DFT results

| compound | space group | method | result |
|---|---|---|---|
| Sc2SnC | R-3m | r²SCAN | electrons per atom (filled shells, Sc 3d) 1.7; electrons per atom (filled shells, Sn 5s) 1.5; band centre from the Fermi level (filled shells, Sn 5s) -7.11 eV; electrons per atom (filled shells, Sn 5p) 2.9; band centre from the Fermi level (filled shells, Sn 5p) -2.40 eV; electrons per atom (filled shells, C 2p) 3.5 |
| ErAu4 | I4/m | r²SCAN | resistivity times mean free path along worst axis 17.6 ×10⁻¹⁶ Ω m² |
| MgPd₂Bi | P4/mmm | r²SCAN | unscreened plasma energy of free electrons 5.55 eV; least unscreened plasma energy over polarisations 5.07 eV; lowest plasmon 10.68 eV; plasmonic quality −ε1/ε2 at 633 nm 0.40; sunlight absorbed by an opaque piece 35 %; daylight through a 10 nm film 25 % |
| SrNiAl₄ | Cmcm | r²SCAN | interband ε2 (0.5 eV) 63; interband ε2 (0.75 eV) 53; interband ε2 (1 eV) 41; interband ε2 (1.25 eV) 32; interband ε2 (1.5 eV) 24; interband ε2 (2 eV) 21 |
| LaAgTeSe | P2₁/c | r2SCAN+rVV10 | nearest neighbours (Ag–Se) 2.63 Å; nearest neighbours (Ag–Te) 2.74 Å; nearest neighbours (La–Se) 3.05 Å |
| BaCa₄Si₃ | P4/mmm | r²SCAN | resistivity times mean free path along worst axis 166 ×10⁻¹⁶ Ω m² |
| K₃AcNp₂Te₆ | C2/m | HSE | calculated band gap 1.58 eV |
| CsGaH₃ | P1̄ | r²SCAN | electrons per atom (filled shells, H 1s) 1.2; band centre from the valence band top (filled shells, H 1s) -2.62 eV |